Computed values

amorphous gallium-zinc oxide (5:1 Ga:Zn), O atom (neighbours Ga at 1.91 Å (which has 4 O), Ga at 1.93 Å (5 O), Ga at 1.99 Å (5 O)), non-defective cell, melt-quench realization 2, spectrum broadened by 1 eV, photon energies calibrated using the experimental ZnO peak
functional: r²SCAN with a full core hole
remark: such values missed their lab check; a learned potential made the glass
oxygen K-edge photoabsorption onset (defined by σ reaching 0.25 Mb): 532.27 eV
O K-edge XAS centroid (528–548 eV): 539.26 eV
O K-edge XAS peak position (1st of 3 peaks): 533.9 eV
photon energy of O K-edge absorption peak 2 of 3: 537.5 eV
oxygen K-edge NEXAFS peak position (3rd peak out of 3): 541.2 eV

Y-substituted BaZrO3 perovskite (2 Y replacing Zr, 1 O vacancy, 8-f.u. cell), most favourable arrangement found, vanishing stress tensor, Pmm2, pseudocubic setting a ≤ b ≤ c, single domain at 0 K, mechanically clamped
functional: PBEsol
remark: not checked against measurements; the cell is polar, so this may be a frozen ferroelectric's response
differential permittivity along a averaged over fields from −1 to +1 MV/cm: 50.0
electric-field-induced polarisation in the a direction at 1 MV/cm: 4.34 μC/cm²
energy storage density at 1 MV/cm along the a axis: 2.16 J/cm³

AlH(CH3)* → AlH* + CH3* on the Al/Cu-terminated θ-CuAl2(101) surface
functional: r²SCAN+rVV10//rev-vdW-DF2
remark: the same calculation in rev-vdW-DF2 missed its lab check
reaction barrier measured from the adsorbed reactant: 0.63 eV

A-La2O3, (Hf_La + N_O) complex, charge +1, spin 1/2, on the O site with 6 La at a mean 2.73 Å, about C1 symmetry, nucleus: La with 6 O at 2.36 to 2.71 Å and 1 N at 2.75 Å, 2.75 Å from the atom with the most spin
functional: DD-PBE0 on HSE06 geometries
remark: this charge is never the stable one
Voronoi spin population of the atom: -0.002 electrons

hydroxylated m-HfO2(-111) surface bearing 2.3 terminal and 2.3 bridging OH plus 2.3 H2O per nm², reaction O-H* + Sn(NMe2)4 → O-Sn(NMe2)3* + HNMe2 (first ligand exchange), 1.31 nm² surface cell
functional: HSE06-D3(BJ)//r²SCAN+rVV10
remark: not checked against measurements
adsorption energy of the reactant before it reacts (negative values mean binding): -1.43 eV
reaction energy from separated reactants to separated products: -0.42 eV
overall reaction energy at the best site found, separated reactants to separated products: -1.94 eV
energy change from separated reactants to products still adsorbed on the surface: -1.38 eV
ΔE_des of the gaseous product: 0.96 eV

amorphous indium-gallium oxide (2:1 In:Ga), O atom (bonded to 4 In; 3.79 Å from the defect) at interstitial H (charge +1; as a hydroxyl; nearest metals In at 2.5 Å, In at 2.6 Å, In at 2.7 Å, In at 2.7 Å and Ga at 3.2 Å)
functional: r2SCAN
remark: not checked against measurements; a learned potential made the glass; without the cell's charged background, about 0.2 eV higher per unit of positive charge; with the core hole its sign may differ
initial-state O 1s binding energy relative to the average for oxygen in the defect-free film: -0.23 eV
initial-state O 1s core-level binding energy shift relative to the same atom in the defect-free structure: 0.01 eV

the reaction Si(CH3)(CHCH2)* → SiCH3* + CH2CH* on Al/Cu-terminated η2-CuAl(001) (axes b < c < a)
functional: r²SCAN+rVV10//rev-vdW-DF2
remark: not checked against measurements
energy of reaction with all species adsorbed separately: 0.40 eV

N1 Nb1 (space group P-6m2, No. 187), Na_Nb, element-rich limits at μ_i = μ_i(pure element) or where a vacancy formation energy reaches zero, other compounds neglected
functional: optB86b-vdW on r²SCAN geometries
remark: not checked against measurements; a structure wasn't relaxed in its final electronic state
dissolution energy of Na from bulk Na (Nb-rich): 3.71 eV
dissolution energy of Na from bulk Na (N-rich): 1.04 eV

amorphous indium-zinc oxide (5:1 In:Zn), O atom (bonded to 3 In; 2.70 Å from the defect) at an O vacancy (charge +2; the missing O was bonded to 3 In; nearest metals In at 2.3 Å, In at 2.4 Å, In at 2.4 Å, In at 3.2 Å and In at 3.5 Å)
functional: r2SCAN
remark: not checked against measurements; a learned potential made the glass; without the cell's charged background, about 0.2 eV higher per unit of positive charge; with the core hole its sign may differ
initial-state O 1s binding energy relative to the average for oxygen in the defect-free film: 0.12 eV
initial-state O 1s core-level binding energy shift relative to the same atom in the defect-free structure: 0.49 eV

O vacancy with added H and OH near the interface of amorphous SiO2 on monolayer MoS2, 1.8 Å into the a-SiO2 from interface 1
functional: HSE06+D3(BJ)
remark: one site in one model; includes a wider rearrangement of the stack; a lower structure may be missing; not checked against measurements
binding energy (positive if bound) relative to a free H atom and a free OH radical (Fermi level at the VBM of monolayer MoS2): 7.07 eV

Ga-site vacancy close to the interface of Si3N4 on the polar Al0.25Ga0.75N faces, 0.7 Å into the Al0.25Ga0.75N from interface 1, the metal face, (0001), of Al0.25Ga0.75N against Si3N4, at a site bonded to 4 N, Fermi level at the VBM of Al0.25Ga0.75N, against α-Ga
functional: r2SCAN
remark: one site in one model; includes a wider rearrangement of the stack; not checked against measurements
defect formation energy in charge state +2: 5.70 eV
defect formation energy in charge state +1: 5.68 eV

Ge4 S1 Se3 (space group P-1, No. 2), Si_Se, ordered alloy, Wyckoff site 2i with 3 Ge neighbors at an average distance of 2.57 Å, chemical potentials of the pure elements
functional: HSE06
remark: not checked against measurements
defect formation energy at the valence band maximum (q = -2): 3.83 eV

reconstructed clean β-Si3N4(0001) surface after replacement of 0.7 N atoms per nm² with 3 Br each, 1.50 nm² surface cell
functional: HSE06//r²SCAN+rVV10
remark: a rebuilt layer, which a real surface needn't reach
ΔE_vac vs. the unmodified surface (referenced to the potential deep in the slab): 0.17 eV

SiHCl3* → SiCl3* + H* on Si-terminated C54-TiSi2(111) with preadsorbed CH3CH(CH3)O at 4.4 nm⁻², surface cell area 1.36 nm²
functional: harmonic transition-state theory on RPBE//rev-vdW-DF2
remark: the surface itself rearranges; the layer rearranges into a lower form than its reference; the layer has a lower arrangement that the search missed; the barrier may be too high, as the path starts above the reactants' lowest state; counts from the reactant's rearranged layer; the top may be too high, as its layer is in a higher form than the reactant's; the search may have missed a lower arrangement of the layer; the barrier may be too low, as DFT didn't follow the whole path; may be too fast, as any rise to the separated fragments isn't counted; the reactant is unbound in this method, so this means little
log10 of the forward rate coefficient in s⁻¹ at 200 °C: -10.6
log10 of the forward rate coefficient in s⁻¹ at 300 °C: -6.5
log10 of the forward rate coefficient in s⁻¹ at 400 °C: -3.6

SiO2 on Si0.75Ge0.25(001) strained to Si, Ge atom (bonded to 3 Si at 2.40 to 2.55 Å; 2.0 Å from the defect's centre; 7.3 Å into the Si0.75Ge0.25 from the interface) at a Ge vacancy (charge 0; 6.3 Å into the Si0.75Ge0.25 from the interface) in a stack
functional: r²SCAN ΔSCF on HSE06 geometries
remark: atoms' shifts narrowly missed their lab check; one small model of the interface; the alloy is an ordered stand-in; not converged with the cell's size
Ge 2p XPS chemical shift relative to the average binding energy inside defect-free Si0.75Ge0.25: -0.31 eV

clean InP(110) surface with an adsorbed Mn_3 cluster, most stable structure located, not reacted with the substrate
functional: r²SCAN+rVV10
remark: this method missed its lab check; an atom lies within the surface; the intact adatom is only metastable; rests on an intact structure that is metastable against reacting with the surface
per-atom dissociation energy of the supported cluster into isolated adatoms: 0.29 eV

otherwise H-passivated Ge(001)-2×1 surface, reaction SnH2* → Sn* + H2(g) (elimination from an adsorbed fragment; the group's H leaves with one of its own H atoms) bridging neighbouring atoms of two dimers in one row (Ge and Ge), 2.56 nm² surface cell
functional: HSE06-D3(BJ)//r²SCAN+rVV10
remark: not checked against measurements
forward reaction barrier, E_a,fwd: 1.67 eV
activation energy of the reverse reaction starting from the adsorbed products: 1.30 eV

(CH3)2NNH2 on Rh(111) in the presence of preadsorbed Cp (1.9 × 10¹⁴ cm⁻²), surface cell area 1.57 nm²
functional: rev-vdW-DF2
remark: this method missed its lab check on clean surfaces
adsorption energy ΔE_ads (exothermic negative): -1.25 eV

CaF2 (space group Fm-3m), Co on Ca's site
functional: DD-RSH-CAM
remark: this charge state isn't settled
nearest-neighbour Co–F distance, charge state -1: 2.37 angstrom
off-centre displacement of the Co atom at charge -1: 0.06 angstrom
nearest-neighbour Co–F distance, charge state -3: 2.57 angstrom
off-centre displacement of the Co atom at charge -3: 0.92 angstrom
nearest-neighbour Co–F distance, charge state -4: 2.37 angstrom
off-centre displacement of the Co atom at charge -4: 1.07 angstrom

α-Al2O3 (space group R-3c), C on O's site, net spin 0 μB at charge +6 and 1 μB at charge +5, in a metastable form at charge +6
functional: r2SCAN
remark: it has rearranged away from the named sites; one charge is never the lowest (negative U); the same atoms are lower as another defect; an unsure charge correction; such values missed their lab check
reorganization energy in charge state +6, from the optimized geometry of charge state +5: 2.02 eV
S (q = +6, from the q = +5 geometry): 29
ħΩ (charge +6, +6/+5 configuration coordinate): 64 meV
reorganization energy in charge state +5, from the optimized geometry of charge state +6: 2.45 eV
S (q = +5, from the q = +6 geometry): 32
ħΩ (charge +5, +6/+5 configuration coordinate): 72 meV

gas-phase oxidative addition TaHCp2 + CH3OH → TaH2(CH3O)Cp2
functional: PBE0-D3(BJ)//ωB97X-D3(BJ)
remark: the same calculation in ωB97M-V missed its lab check on transition metals' reaction enthalpies; strong spin-orbit coupling is left out; the path may end in a higher isomer of the product
heat of reaction ΔH at 298 K: -130.6 kJ/mol

Si (space group Fd-3m), Cd on Si's site at the 90° Shockley partial, Burgers vector 1/6⟨112⟩, line along ⟨110⟩, glide plane (111), core structure: glide set, with the double-period reconstruction, one defect per 15.4 Å of line
functional: r2SCAN
remark: not checked against measurements
0/-1 charge-state transition energy at the dislocation core, referenced to the bulk valence band edge: 0.51 eV
ε(+1/0) − E_VBM in the bulk: 0.07 eV
ε(0/-1) − E_VBM in the bulk: 0.30 eV
ε(-1/-2) − E_VBM in the bulk: 0.63 eV

reaction Hf(CH3O)(MeCp)(CH3)* → Hf(CH3O)(CH3)* + (MeCp)* on Hf/N-terminated HfN(100)
functional: rev-vdW-DF2
breaking Hf-C bond distance at the TS: 2.85 angstrom
ν_imag of the transition state (magnitude, slab frozen): 24 cm^-1
net adsorbate charge at the transition state from Bader analysis: -0.81 e
zero-point energy contribution to the forward activation barrier: -0.05 eV

hydroxylated wurtzite ZnO(0001) (5.6 bridging OH/nm²), surface Zn atom (bonded to 3 O, and to N of the adsorbate; 1.4 Å below the adsorbate-free surface's top heavy atom; one of 2 alike) beside intact adsorbed N2H4, coverage = 0.92/nm2
functional: r²SCAN ΔSCF on r²SCAN+rVV10 geometries
remark: the slab has an unscreened polarization field; a bond of the surface opens
core-hole screening contribution to the Zn 2p3/2 BE shift relative to the substrate signal: 0.08 eV

aqueous-phase reaction in which H2SO5 oxidizes the Si-H bond of a Si(GeH3)3-H cluster used to model SiGe, one-step oxidation by 1 molar preassociated etchant with 3 added explicit waters
functional: ωB97M-V/SMD//B3LYP-D4
remark: this method missed its lab check
electronic energy change on forming the reactant complex from the isolated reactants: -27.5 kJ/mol
ΔE_el(separated reactants → product complex): -460.1 kJ/mol

SiHI2 adsorbed on Si-terminated MnP-type RhSi(011) (axes b < a < c) precovered with 4.4 PF3 per nm², surface cell area 1.58 nm²
functional: rev-vdW-DF2
remark: this method missed its lab check on clean surfaces
energy of formation from HI(g), SiH4(g) and H2(g): -1.58 eV

amorphous indium-gallium oxide (3:1 In:Ga), O atom (bonded to 2 In and 1 Ga; 2.90 Å from the defect) at interstitial H (charge +1; as a hydroxyl; nearest metals Ga at 2.4 Å, In at 2.6 Å, In at 2.7 Å, In at 2.9 Å and In at 3.1 Å)
functional: HSE06 on r²SCAN geometries
remark: such values missed their lab check; a learned potential made the glass
¹⁷O quadrupole coupling C_Q (eQV_zz/h): 5.11 MHz

attack of the HO2⁻ anion on the Si-N bond of the silicon nitride model cluster Si(NH2)2F-N(SiH3)2 in aqueous solution, cleaving it with the O-O bond of the anion preserved, extra explicit waters: 3, etchant: 1 M, mechanism: associative
functional: ωB97M-V/C-PCM//B3LYP-D4
remark: this method missed its lab check; the change with temperature is unreliable; probably overstates the barrier, as another protonated group would leave first; ωB97M-V's Si-N barriers are far below those from measured etch rates
log10 of the Eyring rate constant per bond (s⁻¹) at 80 °C and 1 M etchant: 0.9

amorphous indium-zinc oxide (1:2 In:Zn), O atom (neighbours Zn at 1.98 Å (which has 4 O), Zn at 2.03 Å (4 O), In at 2.20 Å (5 O), In at 2.24 Å (6 O)), non-defective cell, melt-quench realization 6, spectrum broadened by 1 eV, photon energies calibrated using the experimental ZnO peak
functional: r²SCAN with half a core hole
remark: such values missed their lab check; a learned potential made the glass
oxygen K-edge photoabsorption onset (defined by σ reaching 0.25 Mb): 531.69 eV
O K-edge XAS centroid (528–548 eV): 538.39 eV
O K-edge XAS peak position (1st of 4 peaks): 533.7 eV
photon energy of O K-edge absorption peak 2 of 4: 537.1 eV
oxygen K-edge NEXAFS peak position (3rd peak out of 4): 540.9 eV
O K-edge XAS peak position (4th of 4 peaks): 546.3 eV

V_O near the a-La2O3/a-SiO2 interface, layer: amorphous La2O3, distance from interface 2: 1.5 Å, bonded atoms: 4 La
functional: TASK
remark: one site in one model; a nearby site is lower; a lower state of another sort isn't counted; not converged with the cell's size; a lower structure may be missing; the same calculation in HSE06 missed its lab check
disproportionation energy U_eff for 2 D^q → D^(q+1) + D^(q−1), q = +1: 0.23 eV

C1 Si1 (space group P63mc, No. 186), substitutional W on the Si site at the C core of the basal 90° Shockley partial dislocation, 4H polytype, Burgers vector 1/3⟨1-100⟩, line along ⟨11-20⟩, glide plane (0001), core structure: glide set, with the double-period reconstruction, one defect per 12.3 Å of line
functional: r2SCAN
remark: this method missed its lab check in Si
binding energy to the dislocation (positive = attractive) for a mid-gap Fermi level, charge state 0 at the core and +1 in the bulk: 2.28 eV
defect–dislocation binding energy for q = +2, positive for attraction: 0.80 eV
defect–dislocation binding energy for q = +1, positive for attraction: 1.36 eV
defect–dislocation binding energy for q = 0, positive for attraction: 2.31 eV

single W adatom on 3% biaxially tensile-strained Pt(111)
functional: PBEsol
remark: the adatom is metastable, as it's lower once it enters or rearranges the surface
d_min(adatom–Pt) at the lowest-energy adsorption site: 2.32 angstrom
Δz from the clean surface's topmost atom, at the most stable binding site: 1.41 angstrom
net atomic charge from Bader analysis at the most stable site: 1.06 e
unsigned Hirshfeld spin moment of the adatom in its ground-state adsorption site: 0.00 Bohr magnetons